Computed values

glassy InGaZnO4, O atom (bonded to 2 In and 2 Zn; 3.35 Å from the defect) at an O vacancy holding one H (charge +1; as H on metal; the missing O was bonded to 1 In, 1 Ga and 1 Zn; nearest metals Ga at 1.8 Å, Zn at 2.1 Å, In at 2.4 Å, Zn at 3.0 Å and Ga at 3.5 Å) | r2SCAN (remark: such values missed their lab check; a learned potential made the glass; includes a lasting rearrangement of the glass) | ¹⁷O QCC (C_Q) 2.03 MHz | asymmetry ηQ of the quadrupole coupling tensor 0.53